Simulation summary

## Ti3Hf [P63/mmc]
LAK results
remark: doubtful: it includes the strain energy of another functional's geometry
E_f: 0.03 eV per atom